Calculated properties

Task: estimate the PBEsol on HSE06 geometries result for the magnesium-sulfur pair (Mg$_{\mathrm{Hf}}$–S$_{\mathrm{O}}$) in m-HfO$_2$ (charge +1, spin 1/2, on the O site with 3 Hf at a mean 2.08 Å, about C1 symmetry, nucleus: S with 1 O at 1.61 Å, 1 Mg at 2.43 Å and 2 Hf at 2.70 to 2.95 Å, part of the defect and with the most spin) (remark: this charge is never the stable one; the isotropic part lacks core polarization).
Answer: isotropic hyperfine parameter a for ³³S 89.4 MHz and anisotropic ³³S hyperfine parameter b (A∥ = a + 2b) 57.6 MHz